Calculated properties

Compound	System	Method	Remark	log₁₀ of the net reaction rate per surface site (s⁻¹) at 250 °C, side reactions ignored	log₁₀ of the net reaction rate per surface site (s⁻¹) at 400 °C, side reactions ignored	log₁₀ of the net reaction rate per surface site (s⁻¹) at 550 °C, side reactions ignored
methyl-functionalized amorphous SiO2 (model of SiOCH) with 2.8 Si-CH3/nm² and 1.4 OH/nm²	reaction O-H* + TiBr4 → O-TiBr3* + HBr at a full inhibitor layer of (dimethylamino)trimethylsilane (bound by SiMe3(NMe2) + H* → SiC3H9* + C2H7N; 0.7 per nm²), 1.45 nm² cell, gas at 10 Pa	transition-state theory on rev-vdW-DF2//r2SCAN+rVV10	not checked against measurements; one patch of a glass that a learned potential made; the slab may have a lower form; with estimated vibrations	-5.3	-4.1	-3.3